Simulation summary

At the r2SCAN+rVV10 level, the band of the Si-Cl stretch of Cl bonded to Si (mixed with the Si-Si stretch of Si bonded to three Cl and Si; one mode per cell) at the reacting site after the step Si-H* + SiCl4 → Si-SiCl3* + HCl on H/Si(100)-(2×1) at 1 ML coverage (one H on each dimerized Si) (computational cell 1.2 nm² in area) (remark: the product may have lower forms) shows a ν̃_harm of 553 cm^-1 and a harmonic wavenumber ν̃ of the deuterated analogue (D instead of H) of 553 cm^-1.
According to PBEsol, the band of the antisymmetric deformation of CH3 bonded to C (mixed with the antisymmetric deformation of CH3 bonded to O; 2 modes per cell) at the reacting site after the step O-H* + Si(nPr)(OMe)3 → O-Si(nPr)(OMe)2* + MeOH on alpha-cristobalite SiO$_{2}$ (101) surface carrying 4.9 × 10¹⁴ single silanols/cm² (computational cell 1.6 nm² in area) (remark: such values missed their lab check in r2SCAN+rVV10; the product may have lower forms) has an intensity-weighted average harmonic wavenumber of 1414 cm^-1.